Calculated properties

* ordered MgTe₀.₅S₀.₅ (P3m1): r²SCAN+rVV10 and r²SCAN max. thickness-shear k² 7.7 %, largest effective transverse piezoelectric coefficient of a clamped film 0.41 C/m², maximum thin-film energy harvesting figure of merit 2.3 GPa
* CaY2HfO6 (R3): DFT-r2SCAN max. thickness-shear k² 0.7 %, largest effective transverse piezoelectric coefficient of a clamped film 0.21 C/m², maximum thin-film energy harvesting figure of merit 0.35 GPa
* AgCd2AlO4 (I-42m): DFT-r2SCAN max. thickness-shear k² 18.5 %, largest effective transverse piezoelectric coefficient of a clamped film 0.94 C/m², maximum thin-film energy harvesting figure of merit 7.5 GPa
* BaGa₂SiSe₆ (P1): r²SCAN+rVV10 and r²SCAN max. thickness-shear k² 5.1 %, largest effective transverse piezoelectric coefficient of a clamped film 0.35 C/m², maximum thin-film energy harvesting figure of merit 1.1 GPa
* Na₅Nd₄Ge₄O₁₆F (I4̄): DFT-r2SCAN max. thickness-shear k² 0.4 %, largest effective transverse piezoelectric coefficient of a clamped film 0.23 C/m², maximum thin-film energy harvesting figure of merit 0.4 GPa
* Al₂CTe (I4̄2d): DFT-r2SCAN max. thickness-shear k² 0.5 %, largest effective transverse piezoelectric coefficient of a clamped film 0.28 C/m², maximum thin-film energy harvesting figure of merit 0.9 GPa
* KNdSiS₄ (P2₁): r²SCAN+rVV10 and r²SCAN max. thickness-shear k² 2.7 %, largest effective transverse piezoelectric coefficient of a clamped film 0.27 C/m², maximum thin-film energy harvesting figure of merit 0.92 GPa
* CaY₂ZrO₆ (R3): DFT-r2SCAN max. thickness-shear k² 0.6 %, largest effective transverse piezoelectric coefficient of a clamped film 0.20 C/m², maximum thin-film energy harvesting figure of merit 0.3 GPa
* calcium monoaluminate (P2₁): DFT-r2SCAN max. thickness-shear k² 2.4 %, largest effective transverse piezoelectric coefficient of a clamped film 0.38 C/m², maximum thin-film energy harvesting figure of merit 1.8 GPa
* inverse spinel nickel(II) aluminate (P4₁22): r²SCAN+U and HSE06 max. thickness-shear k² 0.0 %, largest effective transverse piezoelectric coefficient of a clamped film 0.03 C/m², maximum thin-film energy harvesting figure of merit 0 GPa
* MgCdZn2Se4 (I-42m): r²SCAN+rVV10 and r²SCAN max. thickness-shear k² 1.3 %, largest effective transverse piezoelectric coefficient of a clamped film 0.18 C/m², maximum thin-film energy harvesting figure of merit 0.4 GPa
* ZrMo2O8 (Pmn21): DFT-r2SCAN max. thickness-shear k² 3.7 %, largest effective transverse piezoelectric coefficient of a clamped film 0.30 C/m², maximum thin-film energy harvesting figure of merit 0.8 GPa
* NH₄V(HPO₃)₂ (Cmc2₁): r²SCAN+U+rVV10 and HSE06 max. thickness-shear k² 4.3 %, largest effective transverse piezoelectric coefficient of a clamped film 0.16 C/m², maximum thin-film energy harvesting figure of merit 0.55 GPa
* Cu3NbTe3S (R3m): r²SCAN+rVV10 and r²SCAN max. thickness-shear k² 0.7 %, largest effective transverse piezoelectric coefficient of a clamped film 0.16 C/m², maximum thin-film energy harvesting figure of merit 0.31 GPa
* AgZn₂AlTe₄ (I4̄2m): r²SCAN+rVV10 and r²SCAN max. thickness-shear k² 0.0 %, largest effective transverse piezoelectric coefficient of a clamped film 0.04 C/m², maximum thin-film energy harvesting figure of merit 0 GPa
* ordered Mg₀.₅Cd₀.₅O (I4̄2d): DFT-r2SCAN max. thickness-shear k² 15.9 %, largest effective transverse piezoelectric coefficient of a clamped film 0.93 C/m², maximum thin-film energy harvesting figure of merit 11.7 GPa
* SrBe3O4 (P-62c): DFT-r2SCAN max. thickness-shear k² 0.1 %, largest effective transverse piezoelectric coefficient of a clamped film 0.12 C/m², maximum thin-film energy harvesting figure of merit 0.19 GPa
* minyulite (KAl₂(PO₄)₂F·4H₂O): r²SCAN+rVV10 and r²SCAN max. thickness-shear k² 18.7 %, largest effective transverse piezoelectric coefficient of a clamped film 0.48 C/m², maximum thin-film energy harvesting figure of merit 3.8 GPa
* selenium monosulfide (C2): r²SCAN+rVV10 and r²SCAN max. thickness-shear k² 7.5 %, largest effective transverse piezoelectric coefficient of a clamped film 0.20 C/m², maximum thin-film energy harvesting figure of merit 0.69 GPa
* Cu₂MnSiS₄ (I4̄2m): r²SCAN and PBEsol+U max. thickness-shear k² 0.9 %, largest effective transverse piezoelectric coefficient of a clamped film 0.22 C/m², maximum thin-film energy harvesting figure of merit 0.61 GPa
* Y₃CuSiSe₇ (P6₃): DFT-r2SCAN max. thickness-shear k² 21.7 %, largest effective transverse piezoelectric coefficient of a clamped film 1.49 C/m², maximum thin-film energy harvesting figure of merit 11.5 GPa
* Zn3InGaO6 (R3m): DFT-r2SCAN max. thickness-shear k² 0.7 %, largest effective transverse piezoelectric coefficient of a clamped film 0.25 C/m², maximum thin-film energy harvesting figure of merit 0.7 GPa
* CaInAlF₆ (P312): DFT-r2SCAN max. thickness-shear k² 43.7 %, largest effective transverse piezoelectric coefficient of a clamped film 1.23 C/m², maximum thin-film energy harvesting figure of merit 16.5 GPa
* In7AlSb8 (F-43m): r²SCAN+rVV10 and r²SCAN max. thickness-shear k² 0.4 %, largest effective transverse piezoelectric coefficient of a clamped film 0.13 C/m², maximum thin-film energy harvesting figure of merit 0.1 GPa
* chalcopyrite magnesium silicon diphosphide: DFT-r2SCAN max. thickness-shear k² 1.1 %, largest effective transverse piezoelectric coefficient of a clamped film 0.31 C/m², maximum thin-film energy harvesting figure of merit 1.1 GPa
* calcium yttrium oxoborate (Cm): DFT-r2SCAN max. thickness-shear k² 6.9 %, largest effective transverse piezoelectric coefficient of a clamped film 0.71 C/m², maximum thin-film energy harvesting figure of merit 5.3 GPa
* BaZn(BO₃)F (P6̄): DFT-r2SCAN max. thickness-shear k² 2.0 %, largest effective transverse piezoelectric coefficient of a clamped film 0.37 C/m², maximum thin-film energy harvesting figure of merit 1.8 GPa
* Sr₃Mo₂N₆ (Imm2): DFT-r2SCAN max. thickness-shear k² 43.2 %, largest effective transverse piezoelectric coefficient of a clamped film 3.45 C/m², maximum thin-film energy harvesting figure of merit 51.6 GPa
* Ca₂Mo₃O₈ (P6₃mc): r²SCAN+U and HSE06 max. thickness-shear k² 2.2 %, largest effective transverse piezoelectric coefficient of a clamped film 0.42 C/m², maximum thin-film energy harvesting figure of merit 2.6 GPa
* ordered AlSb₀.₅As₀.₅ (I4̄2d): r²SCAN+rVV10 and r²SCAN max. thickness-shear k² 0.1 %, largest effective transverse piezoelectric coefficient of a clamped film 0.08 C/m², maximum thin-film energy harvesting figure of merit 0.1 GPa
* AgInGeSe₄ (I4̄): r²SCAN+rVV10 and r²SCAN max. thickness-shear k² 1.4 %, largest effective transverse piezoelectric coefficient of a clamped film 0.18 C/m², maximum thin-film energy harvesting figure of merit 0.36 GPa
* Cd3BeTe4 (I-42m): r²SCAN+rVV10 and r²SCAN max. thickness-shear k² 0.3 %, largest effective transverse piezoelectric coefficient of a clamped film 0.09 C/m², maximum thin-film energy harvesting figure of merit 0.1 GPa